Task: estimate the hybrid DFT (HSE06) result for S on O's site next to Zr on Si's site in α-quartz SiO2 (P3221) (net spin 1 μB at charge +3 and 0 μB at charge +2, in a metastable form at charge +2) (remark: it has rearranged away from the named sites; an unsure charge correction; one vibration describes it poorly; such values missed their lab check).
Answer: Huang Rhys factor (charge +3, from the geometry of charge +2) 69, effective phonon energy (charge +3, along the +3/+2 configuration coordinate) 23 meV, Huang Rhys factor (charge +2, from the geometry of charge +3) 48, effective phonon energy (charge +2, along the +3/+2 configuration coordinate) 25 meV and emission width at 0 K (electron capture at charge +3) 0.50 eV

Q: What does PBEsol on r2SCAN geometries give for Ni migration by the vacancy mechanism in Al (Fm-3m) (on Al's site, paired with a vacancy of Al) (remark: the same calculation in r2SCAN missed its lab check on differences between solutes)?
A: The activation energy of diffusion with equilibrium vacancies is 1.62 eV and the activation energy of diffusion at a fixed vacancy concentration is 0.93 eV.

Q: What does rev-vdW-DF2//r2SCAN+rVV10 give for SiH(NMe2)3 adsorbed on GaN(0001), with NH2 on three in four of the top Ga atoms and NH3 on the rest (coverage 0.95 per nm², intact) (remark: not checked against measurements; the slab has an unscreened polarization field)?
A: The adsorption energy (negative if bound) is -0.53 eV.

Q: What does harmonic transition-state theory on optB88-vdW//rev-vdW-DF2 give for the reaction MoO2Br2* + B* → MoO2Br* + BBr* on Mo(110) precovered with 23.2 B per nm² (A = 1.12 nm²) (remark: the same calculation in rev-vdW-DF2 missed its lab check on clean surfaces' barriers; a ligand has nearly left the adsorbed molecule; may be too fast, as any rise to the separated fragments isn't counted)?
A: The log10 of the forward rate constant in s⁻¹ (200 °C, per site at unit coverages) is 4.3, the log10 of the forward rate constant in s⁻¹ (300 °C, per site at unit coverages) is 5.7 and the log10 of the forward rate constant in s⁻¹ (400 °C, per site at unit coverages) is 6.8.